| crystal | system | theory | germanium-73 quadrupole coupling constant (QCC) [MHz] | net spin within the atom's Voronoi cell [electrons] |
|---|---|---|---|---|
| argutite (GeO2) | v_{Ge}–Si_{Ge} complex, charge -2, spin 1, about C1 symmetry, nucleus: Ge with 6 O at 1.85 to 1.91 Å, 1.91 Å from the atom with the most spin | PBEsol on HSE06 geometries | 10.3 | -0.007 |